The reaction Mo(NMe2)4 → Mo(NMe2)3* + NMe2* (Mo(NMe2)4 = tetrakis(dimethylamido)molybdenum) at a full inhibitor layer of acetylacetone (enol) (bound by Hacac → C5H7O2* + ½ H2; 3.3 per nm²), less one molecule per cell, on bare Mo(110) surface (1.54 nm² slab cell, gas phase at 10 Pa) was studied in transition-state theory on optB88-vdW//r2SCAN+rVV10 (remark: not checked against measurements; a structure isn't fully relaxed; from a constrained structure, not a true saddle; with estimated vibrations), where its log10 of the rate constant of the reaction from the adsorbed state in s⁻¹ (250 °C) equals -7.8.
The nearest metal to an H on metal at interstitial H (charge -1) in amorphous InGaZnO4 of low density (4.75 g/cm³) was studied in r2SCAN meta-GGA (remark: such values missed their lab check; a learned potential made the glass; some sites aren't minima in HSE06; some sites include a lasting rearrangement of the glass; most sites probably have a lower form), where its size of the quadrupole coupling C_Q of ⁷¹Ga (mean over 15 sites where that is Ga) equals 25.6 MHz, its size of the quadrupole coupling C_Q of ⁷¹Ga (lowest of 15 sites where that is Ga) equals 13.7 MHz, its size of the quadrupole coupling C_Q of ⁷¹Ga (highest of 15 sites where that is Ga) equals 37.3 MHz, its scatter (1σ) of the size of the quadrupole coupling C_Q of ⁷¹Ga (over 15 sites where that is Ga) equals 8.1 MHz, its size of the quadrupole coupling C_Q of ⁷¹Ga (mean over the 11 sites where it's bonded to 3 O and 1 H) equals 26.3 MHz and its size of the quadrupole coupling C_Q of ⁷¹Ga (mean over the 4 sites where it's bonded to 4 O and 1 H) equals 24.0 MHz.
a single Al adatom on bare TiN(100) was studied in transition-state theory on rev-vdW-DF2 with r2SCAN+rVV10's prefactor (remark: the same calculation in r2SCAN+rVV10 missed its lab check on barriers), where its rate per path of hopping in the easiest direction (25 °C) equals 1700 s⁻¹, its rate per path of hopping in the easiest direction (100 °C) equals 130000 s⁻¹, its rate per path of hopping in the easiest direction (250 °C) equals 1.8e+07 s⁻¹ and its rate per path of hopping in the easiest direction (400 °C) equals 2.8e+08 s⁻¹.
(Y, W) co-doped rutile TiO<sub>2</sub> with 2 Y and 1 W on Ti sites in 8 formula units (most stable arrangement identified, unstressed, Imm2 (No. 44), ideal rutile frame with a ≤ b) was studied in r2SCAN+rVV10 (remark: not checked against measurements; undoped rutile TiO2 comes out much too soft; includes local shifts around the defects), where its mean polar displacement of Ti along a equals 0.040 Å, its mean polar displacement of Ti along b equals 0.040 Å and its mean polar displacement of Ti along c equals 0.000 Å.